Simulation summary

1. CoTaVSi2 (I-4m2): SevenNet-0 (machine-learned potential) formation energy -0.08 eV/atom
2. Ta7Rh6 (R-3m): r2SCAN formation energy -0.45 eV/atom
3. AlGa5Ba5 (P-6m2): PET-OMAD-S (machine-learned potential) formation energy -0.37 eV/atom
4. Ag2Yb (Fd-3m): r2SCAN-L (remark: 4f levels left out) calculated band gap 0.00 eV
5. Cd3BeSeTe3 (Amm2): HSE12s calculated smallest direct gap 1.923 eV
6. Sr2GeO2Te2 (C2/m): r2SCAN formation energy -1.82 eV/atom
7. In2B3AsSb4 (R3m): HSE06 (remark: doubtful: it includes the strain energy of another functional's geometry) formation energy 0.31 eV/atom
8. K4CdCl6 (potassium hexachlorocadmate) (R-3c), biaxially strained by +3% in the (0001) plane: MACE-MPA-0 (machine-learned potential) energy relative to the unstrained cell 5.123 meV/atom, mean in-plane stress, positive in tension 0.853 GPa
9. TmMn2Ge2 (I4/mmm), +3% biaxial strain in the (110) plane: PBEsol+DMFT largest lasting moment of a d shell in the paramagnet 2.384 μB, largest instantaneous moment of a d shell 2.892 μB
10. In5GaP3Sb3 (Pmm2): r2SCAN reflectance at 589 nm 36.97 %, refractive index at 589 nm 3.908, refractive index at 193 nm 1.010, extinction coefficient at 193 nm 2.277
11. V3Ga (vanadium-gallium) (P63/mmc), same cell size and shape as V3Sn: r2SCAN mean distance to the nearest neighbour 2.709 Å, mean distance from the Ga site to its 12 nearest neighbours 2.814 Å
12. Sr2Ca2Sb2Te (I4/mmm): PET-OMAD-S (machine-learned potential) lowest optical phonon at the zone centre (negative if imaginary) -47.85 cm⁻¹
13. Bi2GaZr3Hf3 (P-62m), under biaxial strain of +4.5% in the (11-20) plane, other dimensions fixed: r2SCAN density of states within about 0.2 eV of the Fermi level 0.295 states/eV per atom, mean in-plane stress, positive in tension 8.977 GPa
14. Mo3GeSi5 (I4mm), +1% biaxial strain in the (110) plane: optPBE-vdW density of states within about 0.2 eV of the Fermi level 0.112 states/eV per atom, energy relative to the unstrained cell 3.920 meV/atom, mean in-plane stress, positive in tension 4.422 GPa
15. Ca2MgAg4Ga3 (P-4m2): HSE12+SOC density of states within about 0.2 eV of the Fermi level 0.350 states/eV per atom
16. La2MgC2 (I4/mmm): OFR2 density of states within about 0.2 eV of the Fermi level 0.794 states/eV per atom
17. Cr2BaO5 (Pmmn), +4.5% strain along [001], no Poisson relaxation: PBEsol (remark: doubtful: two programs disagree under PBEsol) energy relative to the unstrained cell 5.177 meV/atom
18. Cd2SeO (P-4m2): PBEsol formation energy -0.73 eV/atom
19. MgCdHgS3 (C2221): r2SCAN mean electron effective mass 0.18 m_e
20. Bi3Mg4K (R-3m): MACE-MPA-0 (machine-learned potential) shear modulus (Hill average) 10.69 GPa, Young's modulus (Hill average) 27.31 GPa, elastic constant C11 42.13 GPa, elastic constant C12 19.40 GPa, elastic constant C13 10.00 GPa, elastic constant C33 28.12 GPa
21. Pt2NbSSe5 (P3m1), pressure: 1 GPa: rev-vdW-DF2 volume 20.6 Å³/atom
22. KRuO3 (Pm-3m): mBEEF density of states within about 0.4 eV of the Fermi level 0.732 states/eV per atom
23. Mn2NiSn3 (Cmmm): HSE06 net magnetic moment 1.36 μB/atom
24. Ti3Te (Pm-3n), +2% uniaxial strain along [001]: MS-PBEl volume 17.6 Å³/atom
25. Na2AuCoO4 (Pm), at 2 GPa: PBEsol largest spin moment on one atom 1.484 μB
26. Zn2RuTi3 (P4/mmm), uniaxial strain ∥ [001]: +3%: HSEsol density of states within about 0.2 eV of the Fermi level 0.245 states/eV per atom
27. GaPdNiY2 (Imm2): PET-OMat-S (machine-learned potential) bulk modulus 90 GPa
28. V3Si5C8 (P3m1), same cell size and shape as Nb3Si5C8: r2SCAN mean distance to the nearest neighbour 1.953 Å, mean distance from the V site to its 4 nearest neighbours 2.026 Å
29. Ni3Co3NbTa (Amm2): PBEsol net magnetic moment 0.07 μB/atom
30. RbBiS2 (R3m): PBEsol (remark: doubtful) hole mass (harmonic mean over directions) 1.879 m_e
31. NiCoRu2Sr4Si4 (Aem2): HSE06 (remark: doubtful: it includes the strain energy of another functional's geometry) energy relative to the I-42m order 14.51 meV/atom
32. CuAgCdSiSe2Te2 (Aem2): PBEsol energy relative to the C2 order 5.697 meV/atom